| formula | space group | system | method | remark | result |
|---|---|---|---|---|---|
| PbAgSeF | P4/nmm | ε_biax = -1% in the (001) plane | hybrid DFT (HSE06) | - | relative change in the (001) interplanar spacing 1.278 % |
| potassium hexabromostannate (K₂SnBr₆) | I4/m | - | DFT (LDA) | - | average volume per atom 29.3 Å³ per atom |
| Ni₅Fe₃ | R3̄m | - | PET-OMat-S (machine-learned potential) | without LO-TO splitting | highest-frequency Γ mode without LO–TO splitting 296 cm^-1 |
| NiAuAgIn2 | P3m1 | - | PET-OMat-S (machine-learned potential) | - | average volume per atom 19.6 Å³ per atom |
| NbTaSrBa₃O₉ | P3m1 | - | hybrid DFT (HSE06) | - | lattice parameter a 5.938 Å; cell parameter along the c axis 7.673 Å; D_calc 6.503 g/cc; mean nearest-neighbour (NN) spacing 2.161 Å; minimum first-shell distance around Ba 2.826 Å; maximum first-shell Ba–neighbour separation r_max 2.971 Å |
| Cd₂InFe₃ | P4/mmm | - | DFT (r2SCAN) | - | density of states within about 0.2 eV of the Fermi energy 0.503 states/eV per atom; spin polarisation of the electronic states near the Fermi level -47.51 %; maximum local spin moment 3.064 Bohr magnetons; m_L (most magnetic element) 0.052 Bohr magnetons |
| Si₃Ge₄ | C2/m | pressurized to 4 GPa | DFT (r2SCAN) | - | lattice parameter a 12.86 Å; lattice parameter b 3.879 Å; cell parameter along the c axis 11.62 Å; D_calc 4.319 g/cc; mean nearest-neighbour (NN) spacing 2.357 Å; minimum first-shell distance around Si 2.317 Å |
| TaY₃O₇ | Cmcm | ε_biax = -3% in the (010) plane | hybrid DFT (HSE06) | - | computed direct gap E_g,dir 4.928 eV |
| Pt₃TaSe₆Te₂ | P3m1 | - | HSE06+D3(BJ) | doubtful: it includes the strain energy of another functional's geometry | E_f -0.48 eV atom⁻¹ |
| Cd₄AsSe₂I | Aem2 | - | hybrid DFT (HSE06) | - | energy relative to the I4̄2m ordering 3.267 meV per atom |
| GaCu₂CoSc₄ | R3̄m | - | hybrid DFT (HSE06) | - | E_f -0.36 eV atom⁻¹ |
| YbFCl | P4/nmm | at 12 GPa | hybrid DFT (HSE06) | doubtful: two programs disagree under PBEsol | relative volume change -12.87 % |
| VSn2PtS8 | P-3m1 | - | SCAN | - | computed bandgap energy 0.00 eV |
| Fe₂HfSr₃O₉ | P4/mmm | - | SevenNet-l3i5 (machine-learned potential) | - | second-order elastic constant C44 68.47 GPa; polycrystalline Poisson's ratio ν (Hill average) 0.275; v_L (polycrystal) 6.271 km/s; transverse sound velocity v_t of the polycrystalline aggregate 3.494 km/s; Debye temperature from elastic constants 494.4 K |
| Cd₄Au₅ | I4/mmm | - | DFT (r2SCAN) | doubtful | D_calc 14.09 g/cc |
| OsMnSi₂ | P2₁ | pressurized to 6 GPa | mTASK | - | total magnetic moment per atom 0.75 μB per atom |